compound	symmetry	system	functional	remark	result
ScTl₅S₄	C2/m, monoclinic	-	r2SCAN+rVV10	-	mean interlayer spacing ⟨d⟩ 8.403 Å
Sc6CuSe2	P-62m	-	MACE-MPA-0 (machine-learned potential)	-	c44 53.85 GPa; Γ-point frequency of the computational cell's topmost phonon branch 209.8 cm⁻¹; Hill-averaged Poisson ratio 0.282; longitudinal wave velocity of the polycrystalline aggregate 5.225 km s⁻¹; speed of sound (shear waves, polycrystal) 2.878 km s⁻¹; ΘD (elastic) 353.0 K
Tl₂PdCuF₆	I4/mmm, tetragonal	neutral fluorine vacancy (V(F)), 30-atom cell, from the pure elements	mBEEF	doubtful: it includes the strain energy of another functional's geometry	defect formation enthalpy ΔHf 2.62 eV
ordered Al₁.₅Ga₀.₅S₂Se	Cm, monoclinic	-	DFT (PBEsol)	-	speed of sound (shear waves, polycrystal) 2.534 km s⁻¹; ΘD (elastic) 289.0 K
Zr₅C₄N	C2/m, monoclinic	neutral zirconium vacancy (V(Zr)) (site 1 of 3), 30-atom cell	SG4	-	average DOS within approximately ±0.4 eV of the Fermi level 0.334 states/eV per atom
LaPdAuSn₂ (010)	P2₁/m, monoclinic	6.9 Å film	hybrid DFT (HSE06)	-	computed VBM–CBM gap 0.00 eV
LiNbO3-type ZnTiO3	R3c	Mn substituting for Ti, 1 in 8	DFT (r2SCAN)	-	total magnetic moment per cell 3 μ_B; largest on-site spin moment 2.610 μ_B
Y₃Zr₃TaN₈	R3̄m, rhombohedral	neutral native yttrium interstitial (Yᵢ), 60-atom cell, from the pure elements	OFR2	doubtful: it includes the strain energy of another functional's geometry	defect formation enthalpy ΔHf -3.55 eV